tin carbide (P-6m2) by r2SCAN => density 7.493 g/cm³, mean distance to the nearest neighbour 2.445 Å, lattice constant a 3.320 Å, lattice constant c 3.034 Å, shortest distance from Sn to another atom 2.445 Å
Mg4Hf4Cu3AgCd4 (P-43m) by PBEsol => volume 18.1 Å³/atom